Simulation summary

[DFT (PBEsol)] La replacing Ti in the TiN(001) / a-HfO2 / TiN(001) stack with 5.2 O atoms per nm² in excess, 1.2 Å from the electrode's outer plane at interface 1, at a site bonded to 5 N + 1 O, 8.6×10¹³ per cm² (remark: one site in one model; includes a wider rearrangement of the stack; only its sign was checked against measurements): electron injection barrier shift (positive = EWF increase) = 0.13 eV
[r2SCAN on r2SCAN+rVV10 geometries] pristine monoclinic HfO2(-111), Ti atom (in C9H21O3Ti; bonded to 3 O, and to 2 O of the surface) of the adsorbed product of the step Ti(OiPr)4 → Ti(OiPr)3* + OiPr*, coverage 0.76 per nm² (remark: the product may have lower forms; less sure, as electrons probably drifted into a level that the hole pulls down): net Bader charge of the core-ionized titanium atom, core-hole charge included = 2.02 e, screening electrons gained by the adsorbate with the core hole (Bader count, which overstates charge transfer) = 0.50